SCAN+rVV10 predicts that cubic In4Pt3Pd [Im-3m, #229] has a density of electronic states g(E) within roughly 0.2 eV on either side of the Fermi level of 0.316 states/eV per atom.